Crystal  Symmetry  System  Theory  Remark  Result
MgCu4Tl  F-43m  -  SG4  -  B0 108 GPa
AcGaF6  R-3m  4 GPa  GGA-PBEsol  -  cell volume per atom 12.2 A^3/atom
VZn  P2_1/m  -  PET-MAD-S 1.6 (machine-learned potential)  without LO-TO splitting  maximum zone-center phonon frequency (no LO-TO splitting) 293 cm-1
Ga2AlTe3  C2/m  +2.4% uniaxial strain parallel to [010]  rVV10  -  computed Eg 0.72 eV
HfNb2O4  I4_1/amd  -  HISS  -  DOS within ~0.4 eV of EF 0.243 states/eV per atom
BiIn2SbTe6  Cm  +2.25% shear strain between [100] and [010]  r²SCAN+D3(BJ)  -  mean distance to the closest neighbouring atom 2.957 Å; minimum first-shell distance around In 2.918 Å; distance from In to its farthest first-shell neighbor 3.116 Å
Ba2MgBi2  Cmc21  -  AK13  -  computed Eg 1.52 eV
ordered Mg0.5Zn0.5Hf0.5Ti0.5N2  P2/m  -  GGA-PBEsol  doubtful: two programs disagree under PBEsol  directional harmonic mean hole mass ⟨1/mh*⟩⁻¹ 0.408 m₀